Calculated properties

mBJ gives an antimony substitutional on magnesium ($\mathrm{Sb_{Mg}}$) in magnesium metasilicate post-perovskite (No. 63) (1 in 12) a net magnetic moment of the simulation cell (spin only) of 1 Bohr magnetons and a maximum local spin moment of 0.323 Bohr magnetons.

HSE06 gives the neutral scandium vacancy ($\mathrm{Vac_{Sc}}$) in ScTi$_2$VO$_6$ (No. 146) (40-atom cell) a net magnetic moment of the simulation cell (spin only) of 13 Bohr magnetons and a maximum local spin moment of 2.492 Bohr magnetons.